Compound	Symmetry	Case	Theory	Remark	Result
tetragonal GaScAl2N4	No. 119	-	M11	-	computed energy band gap 8.05 eV
orthorhombic AlGeNO2	No. 74	-	PBEsol	-	computed energy band gap 0.00 eV
Ra4SrTe5	R-3m	-	PET-MAD-S 1.6 (machine-learned potential)	-	V/N 45.6 Å³ per atom
monoclinic Pt5Pd7	No. 8	-	SevenNet-0 (machine-learned potential)	-	shear modulus (VRH average) 49.99 GPa; polycrystalline Young's modulus (Hill) 137.8 GPa; isotropic Poisson ratio (VRH) 0.378; longitudinal sound speed in the polycrystalline material 4.083 km/s; speed of sound (shear waves, polycrystal) 1.806 km/s; θD from the mean sound velocity 243.2 K
tetragonal CaFeNiSi2	No. 119	(001) plane strained biaxially by -3%	PBEsol	-	V/N 14.2 Å³ per atom
monoclinic In4P2BiSb	No. 6	ordering with Pm symmetry, 50% of pairs unlike	LAK	doubtful: it includes the strain energy of another functional's geometry	formation energy from the elements -0.26 eV per atom
monoclinic Ru5NiSi6	No. 12	uniaxial strain ε = -1% along [010]	r²SCAN	-	a 12.28 angstrom; lattice parameter b 4.074 angstrom; lattice constant c 7.108 angstrom; theoretical density 8.302 g cm⁻³; mean distance to the closest neighbouring atom 2.482 angstrom; shortest Ni–X distance (X in the first shell) 2.461 angstrom
La3CuSiS7	P63	-	r²SCAN	-	effective mass of electrons 0.88 m_0